Simulation summary

Calculations on holes in tetragonal Ca2GeSiN4 (I-4, #82) with HSE06 with spin–orbit coupling yield a thermopower at 900 K for a doping level of 1e+18 cm⁻³ of 841 μV K⁻¹, a thermopower at 900 K for a doping level of 1e+19 cm⁻³ of 643 μV K⁻¹, a thermopower at 900 K for a doping level of 1e+20 cm⁻³ of 445 μV K⁻¹ and a thermopower at 900 K for a doping level of 1e+21 cm⁻³ of 250 μV K⁻¹.